DFT results

At the transition-state theory on r2SCAN+rVV10 level, an isolated Co adatom on Cu(111) with 25% Zn in the top layer (remark: not checked against measurements; the added element's arrangement is assumed) shows a rate per path of hopping in the easiest direction (25 °C) of 3.4e+08 s⁻¹, a rate per path of hopping in the easiest direction (100 °C) of 2e+09 s⁻¹, a rate per path of hopping in the easiest direction (250 °C) of 1.5e+10 s⁻¹ and a rate per path of hopping in the easiest direction (400 °C) of 4.5e+10 s⁻¹.
At the transition-state theory on PBEsol level, a Co adatom on Ru(10$\bar{1}$0) (remark: the same calculation in r2SCAN+rVV10 missed its lab check on barriers) shows a rate per path of hopping in the easiest direction (25 °C) of 880000 s⁻¹, a rate per path of hopping in the easiest direction (100 °C) of 2.2e+07 s⁻¹, a rate per path of hopping in the easiest direction (250 °C) of 8.6e+08 s⁻¹ and a rate per path of hopping in the easiest direction (400 °C) of 6.6e+09 s⁻¹.
At the transition-state theory on rev-vdW-DF2 with r2SCAN+rVV10's prefactor level, a single Nb atom adsorbed on monolayer 1T-SnS$_2$ (remark: the same calculation in r2SCAN+rVV10 missed its lab check on barriers) shows a rate per path of hopping in the easiest direction (25 °C) of 0.16 s⁻¹, a rate per path of hopping in the easiest direction (100 °C) of 87 s⁻¹, a rate per path of hopping in the easiest direction (250 °C) of 120000 s⁻¹ and a rate per path of hopping in the easiest direction (400 °C) of 6.4e+06 s⁻¹.
According to transition-state theory on HSE06//r2SCAN+rVV10 with r2SCAN+rVV10's prefactor, a single Ni adatom on monolayer 1T-HfSe2 (remark: the same calculation in r2SCAN+rVV10 missed its lab check on barriers) has a rate per path of hopping in the easiest direction (25 °C) of 0.00041 s⁻¹, a rate per path of hopping in the easiest direction (100 °C) of 0.65 s⁻¹, a rate per path of hopping in the easiest direction (250 °C) of 2900 s⁻¹ and a rate per path of hopping in the easiest direction (400 °C) of 310000 s⁻¹.
According to transition-state theory on RPBE with PBEsol's prefactor, a single Y adatom on Hf(0001) (remark: the same calculation in r2SCAN+rVV10 missed its lab check on barriers; the slab's magnetism may be an artefact) has a rate per path of hopping in the easiest direction (25 °C) of 5.2e+10 s⁻¹.
At the transition-state theory on RPBE with PBEsol's prefactor level, one W adatom on strained Pt(111) (ε$_{xx}$ = ε$_{yy}$ = +3%) (remark: not checked against measurements; the adatom is metastable, as it's lower once it enters or rearranges the surface) shows a rate per path of hopping in the easiest direction (25 °C) of 4000 s⁻¹, a rate per path of hopping in the easiest direction (100 °C) of 260000 s⁻¹, a rate per path of hopping in the easiest direction (250 °C) of 3e+07 s⁻¹ and a rate per path of hopping in the easiest direction (400 °C) of 4.3e+08 s⁻¹.
According to transition-state theory on PBEsol, an isolated Cu adatom on Al(111) with 25% Ni in the top layer (remark: not checked against measurements; a lower route may have been missed; the adatom is metastable, as it's lower once it enters or rearranges the surface; the clean slab's structure differs between functionals; the added element's arrangement is assumed; the prefactor is assumed, and may be tenfold off) has a rate per path of hopping in the easiest direction (25 °C) of 2.1e-14 s⁻¹, a rate per path of hopping in the easiest direction (100 °C) of 5.5e-09 s⁻¹, a rate per path of hopping in the easiest direction (250 °C) of 0.0089 s⁻¹ and a rate per path of hopping in the easiest direction (400 °C) of 26 s⁻¹.
According to transition-state theory on RPBE with r2SCAN+rVV10's prefactor, a single gold adatom on bare WC(0001) ending in W (remark: the same calculation in r2SCAN+rVV10 missed its lab check on barriers) has a rate per path of hopping in the easiest direction (25 °C) of 3.5e+08 s⁻¹, a rate per path of hopping in the easiest direction (100 °C) of 1.9e+09 s⁻¹, a rate per path of hopping in the easiest direction (250 °C) of 1.3e+10 s⁻¹ and a rate per path of hopping in the easiest direction (400 °C) of 3.7e+10 s⁻¹.
According to transition-state theory on PBEsol with r2SCAN+rVV10's prefactor, a single Ir adatom on Nb(110) (remark: the same calculation in r2SCAN+rVV10 missed its lab check on barriers) has a rate per path of hopping in the easiest direction (25 °C) of 27 s⁻¹, a rate per path of hopping in the easiest direction (100 °C) of 3500 s⁻¹, a rate per path of hopping in the easiest direction (250 °C) of 930000 s⁻¹ and a rate per path of hopping in the easiest direction (400 °C) of 2e+07 s⁻¹.
According to transition-state theory on PBEsol with r2SCAN+rVV10's prefactor, a single In adatom on W(100) (remark: the same calculation in r2SCAN+rVV10 missed its lab check on barriers) has a rate per path of hopping in the easiest direction (25 °C) of 0.045 s⁻¹, a rate per path of hopping in the easiest direction (100 °C) of 28 s⁻¹, a rate per path of hopping in the easiest direction (250 °C) of 44000 s⁻¹ and a rate per path of hopping in the easiest direction (400 °C) of 2.6e+06 s⁻¹.
According to transition-state theory on HSE06//r2SCAN+rVV10 with r2SCAN+rVV10's prefactor, a single Fe adatom on monolayer 1T-HfS2 (remark: the same calculation in r2SCAN+rVV10 missed its lab check on barriers; the program warned about an electronic state; may depend on the cell and k-mesh; assumes that the spin changes freely along the path) has a rate per path of hopping in the easiest direction (25 °C) of 0.42 s⁻¹, a rate per path of hopping in the easiest direction (100 °C) of 190 s⁻¹, a rate per path of hopping in the easiest direction (250 °C) of 190000 s⁻¹ and a rate per path of hopping in the easiest direction (400 °C) of 8.9e+06 s⁻¹.
At the transition-state theory on r2SCAN+rVV10 level, a single Au atom adsorbed on monolayer 1T-PtSe$_2$ (remark: this method missed its lab check on barriers; may depend on the cell and k-mesh) shows a rate per path of hopping in the easiest direction (25 °C) of 1.9e+08 s⁻¹, a rate per path of hopping in the easiest direction (100 °C) of 1.1e+09 s⁻¹, a rate per path of hopping in the easiest direction (250 °C) of 7.9e+09 s⁻¹ and a rate per path of hopping in the easiest direction (400 °C) of 2.4e+10 s⁻¹.